First-principles data

## Ti6FeRu5 (Immm)
r2SCAN meta-GGA results
interband ε_2 averaged over 800–2500 nm: 17

## Sc6AuZn5 (Cmmm)
r2SCAN meta-GGA results
interband ε_2 averaged over 800–2500 nm: 20